Calculations on (cyclopentadienyl)tris(dimethylamido)hafnium adsorbed on bare amorphous HfO2 substrate (1.19 nm² supercell) with ωB97M-V//r2SCAN+rVV10 (remark: not checked against measurements; crowded by its periodic images; one patch of a glass that a learned potential made) yield a molecular adsorption energy (negative if bound) of -3.46 eV.